KPbVO4 [Pnma], (001) surface | DFT (r2SCAN) | surface energy 0.3 J m-2